First-principles data

r2SCAN+rVV10 run on vacuum-separated ZrO₂ (100) slab containing 6 cation planes and constructed from the non-centrosymmetric orthorhombic structure (space group Pca2_1), polar axis c, 1×2 cell, bare, doped with 1 Ta for Zr and 1 N for O per 51 Å² cell, dopants in the middle layers (remark: not checked against measurements; the doped film is only metastable) finished: average effective coordination number of Ta = 5.4, average Ta–ligand distance in the first coordination shell = 1.999 angstrom, average Bader charge on the tantalum atoms = 2.85 e, mean cation coordination number of N = 4, average N–ligand distance in the first coordination shell = 2.180 angstrom, average Bader charge on the nitrogen atoms = -1.62 e